Simulation summary

DFT (r2SCAN) predicts that a Zn atom (bonded to 4 O at 1.94 to 2.04 Å) in amorphous In-Ga-Zn-O (In:Ga:Zn = 5:1:3) (undefected host, quenched structure no. 2) (remark: such values missed their lab check; a learned potential made the glass) has a ⁶⁷Zn C_Q of 17.9 MHz and an EFG asymmetry parameter η of 0.25.

DFT (r2SCAN) gives a Zn atom (bonded to 4 O; 3.47 Å from the defect) at interstitial H (charge -1; as H on metal; nearest metals Zn at 1.7 Å, In at 1.8 Å, In at 2.8 Å, Ga at 3.3 Å and Zn at 3.5 Å) in amorphous InGaZnO<sub>4</sub> quenched at 3 K/ps (remark: such values missed their lab check; a learned potential made the glass; usually not the lowest form at this charge) a ⁶⁷Zn C_Q of 10.1 MHz and an EFG asymmetry parameter η of 0.51.